Calculated properties

Compound; Space group; System; Theory; Result
VMoCo₂P₄; P6̄m2; -; PET-OMat-S (machine-learned potential); cell volume per atom 13 Å³ per atom
ZrTaC; P3m1; -; MACE-MPA-0 (machine-learned potential); "elastic stiffness c44 21.30 GPa; Poisson's ratio (Voigt–Reuss–Hill average) 0.360; longitudinal wave speed cL in a polycrystal 4.633 km/s; transverse wave speed cT in a polycrystalline solid 2.167 km/s; Debye temperature from elastic constants 293.8 K"
Ti₃ZrO₈; C222; shear strain of +2.4% between the [100] and [010] directions; rigid-ion Morse (force field); "strain energy per atom 1.313 meV atom⁻¹; σ_shear 1.414 GPa"
Cs2PbGeI6; Fm-3m; +2% biaxial strain in the (001) plane; vdW-DF-cx; electron band mass 0.13 m0